DFT results

With LAK on r2SCAN geometries, we obtain for an H atom (of a hydroxyl; nearest O at 0.978 and 1.81 Å; its O has Zn at 2.00 Å (which has 4 O), Zn at 2.03 Å (4 O), Zn at 2.04 Å (4 O)) at interstitial H (charge +1; as a hydroxyl; nearest metals Zn at 2.3 Å, Zn at 2.6 Å, Zn at 2.6 Å, Zn at 2.7 Å and Ga at 2.8 Å) in amorphous InGaZnO4 (remark: such values missed their lab check, which had only other elements; a learned potential made the glass) a NQCC C_Q for ²H of 0.251 MHz and an EFG asymmetry parameter η of 0.04.